First-principles data

Crystal	Symmetry	Theory	Remark	Total energy with respect to the Imm2 structure [meV atom⁻¹]
In3Se	I4/mmm	DFT-LDA	doubtful: it includes the strain energy of another functional's geometry	72.77
GaLaZn	Imma	rev-vdW-DF2	doubtful: it includes the strain energy of another functional's geometry	71.01
TiPtO4	Cmmm	HSE06+D3(BJ)	doubtful: it includes the strain energy of another functional's geometry	-7.55